formula & space group & case & functional & calculated band gap [eV] \\
\hline
orthorhombic Cd3SeTe2(010) surface & Imm2, no. 44 & slab thickness = 6.7 Å & HSE06@PBE & 2.19 \\